Calculations on the etch step (*Si)2(*SiF)SiF + F(g) → (*Si)2SiF2 + *SiF• (F• breaking the Si-Si dimer bond; biaxially strained by -2%) on Si(100)-(2×1):F with one F per dimer atom (simulation cell of 1.14 nm²) with r2SCAN+rVV10 yield a zero-point correction to the reaction energy (from the separated reactants to the product) of 0.06 eV.